Calculated properties

GGA-PBEsol gives SnPtS4 [Pma2] a heat of formation of -0.47 eV/atom.
As measured, AgInSe2 (I-42d) has a formation enthalpy of -241.8 kJ/mol. r²SCAN predicts that silver indium selenide (AgInSe2) [No. 1] (remark: doubtful: it includes the strain energy of another functional's geometry) has a heat of formation of -0.48 eV/atom.
In the lab, PdTe (kotulskite, P63/mmc) shows a formation enthalpy of -37.7 kJ/mol (298.15 K). r²SCAN gives palladium monotelluride (PdTe) [No. 186] a heat of formation of -0.16 eV/atom.
MS-PBEl predicts that SnMoSeTe3 [No. 187] (remark: doubtful: it includes the strain energy of another functional's geometry) has a heat of formation of -0.10 eV/atom.